Calculated properties

Crystal & System & Functional & Remark & Result \\
\hline
surface reaction MoOF$_{4}$_ads → MoOF$_{3}$_ads + F_ads on Mo(110) with 10.7 × 10¹⁴ cm⁻² of preadsorbed H & 1.12 nm² of surface per periodic cell & harmonic transition-state theory on optB88-vdW//rev-vdW-DF2 & the same calculation in rev-vdW-DF2 missed its lab check on clean surfaces' barriers; the saddle is mainly another motion than the bond's breaking; may be too fast, as any rise to the separated fragments isn't counted & decadic logarithm of the forward rate coefficient in s⁻¹ at 200 °C 9.5; decadic logarithm of the forward rate coefficient in s⁻¹ at 300 °C 10.2; decadic logarithm of the forward rate coefficient in s⁻¹ at 400 °C 10.7; log10 of the reactive uptake coefficient at 300 °C, excluding site blocking by the layer 0.0 \\
reaction ZrCp2Cl2* + Al(N(CH3)2)2* → ZrCp2Cl* + Al(N(CH3)2)2Cl* on Al-terminated D023-ZrAl3(110) & - & harmonic transition-state theory on RPBE//rev-vdW-DF2 & - & log10 of the forward rate constant in s⁻¹ at 200 °C, per site at unit coverages -1.0; log10 of the forward rate constant in s⁻¹ at 300 °C, per site at unit coverages 1.2; log10 of the forward rate constant in s⁻¹ at 400 °C, per site at unit coverages 2.7; log10(k$_{rev}$/s⁻¹) at 300 °C, per site at unit coverages 0.4 \\
reaction Co(tmeda)Cl2* → Co(CH3N(CH3)CH2CHN(CH3)CH3)Cl2* + H* on Si-terminated CoSi2(111) precovered with 6.1 Co per nm² & 1.49 nm² cell, tmeda: tetramethylethylenediamine & harmonic transition-state theory on rev-vdW-DF2 & this method missed its lab check on clean surfaces' barriers; an adsorbed state may be short-lived; the barrier may be too high, as the path starts above the reactants' lowest state; may be too fast, as any rise to the separated fragments isn't counted & decadic logarithm of the forward rate coefficient in s⁻¹ at 200 °C -0.3; decadic logarithm of the forward rate coefficient in s⁻¹ at 300 °C 1.8; decadic logarithm of the forward rate coefficient in s⁻¹ at 400 °C 3.3 \\
surface reaction Al(CH$_{3}$CH(CH$_{2}$)CH$_{3}$)F(ads) → Al(CH$_{3}$CH(CH$_{2}$)CH$_{3}$)(ads) + F(ads) on NiAl(100) with Al termination & - & harmonic transition-state theory on RPBE//rev-vdW-DF2 & - & decadic logarithm of the forward rate coefficient in s⁻¹ at 200 °C 9.4; decadic logarithm of the forward rate coefficient in s⁻¹ at 300 °C 10.0; decadic logarithm of the forward rate coefficient in s⁻¹ at 400 °C 10.4; log10(k$_{rev}$/s⁻¹) at 300 °C, per site at unit coverages 5.0 \\